Simulation summary

Formula  Space group  Case  Theory  Remark  Result
β-silicon nitride  P6_3/m  Ti_Si–C_Si complex, net charge -2 e  r²SCAN  such values missed their lab check; the ground state's spin is unsure  initial-state ΔBE(N 1s) vs. defect-free crystal (single atom at r = 3.6 Å from defect center) -3.41 eV; initial-state ΔBE(Si 2p) vs. defect-free crystal (single atom at r = 3.7 Å from defect center) -1.19 eV; initial-state ΔBE(Si 2p) vs. defect-free crystal (single atom at r = 4.0 Å from defect center) -0.61 eV; initial-state ΔBE(Si 2p) vs. defect-free crystal (single atom at r = 4.2 Å from defect center) -1.92 eV; initial-state ΔBE(Si 2p) vs. defect-free crystal (single atom at r = 4.5 Å from defect center) -1.86 eV
wurtzite aluminum nitride  P6_3mc  Y_Al–C_N complex, net charge +3 e  r²SCAN  such values missed their lab check; an unsure alignment  initial-state ΔBE(N 1s) vs. defect-free crystal (single atom at r = 2.5 Å from defect center) 3.69 eV; initial-state ΔBE(N 1s) vs. defect-free crystal (single atom at r = 2.8 Å from defect center) 0.93 eV; initial-state ΔBE(N 1s) vs. defect-free crystal (single atom at r = 2.9 Å from defect center) 1.57 eV; initial-state ΔBE(N 1s) vs. defect-free crystal (single atom at r = 3.0 Å from defect center) 1.20 eV; N 1s ΔBE (initial state, defective minus perfect crystal, 2-atom average at 3.1 Å from the defect center) 0.81 eV; initial-state ΔBE(N 1s) vs. defect-free crystal (single atom at r = 3.3 Å from defect center) 1.76 eV
wurtzite GaN  P63mc  interstitial Ir, charge -1  r²SCAN  such values missed their lab check  N 1s ΔBE (initial state, defective minus perfect crystal, 2-atom average at 3.5 Å from the defect center) -0.26 eV
h-boron nitride  -  v_B–C_B complex, -2 charge state, lattice parameters fixed at experimental values  r²SCAN  such values missed their lab check  initial-state ΔBE(N 1s) vs. defect-free crystal (single atom at r = 3.1 Å from defect center) -0.74 eV; initial-state ΔBE(N 1s) vs. defect-free crystal (single atom at r = 3.5 Å from defect center) -1.57 eV; initial-state ΔBE(N 1s) vs. defect-free crystal (single atom at r = 3.6 Å from defect center) -2.17 eV; initial-state ΔEB(N 1s), defective minus perfect crystal, for a single atom 3.8 Å from the defect centre (lower signed value of 2 site types there) -2.19 eV; N 1s BE shift vs. defect-free bulk in the initial-state approximation (single atom 3.8 Å from the defect centre, higher-valued of 2 environments at this distance) -0.34 eV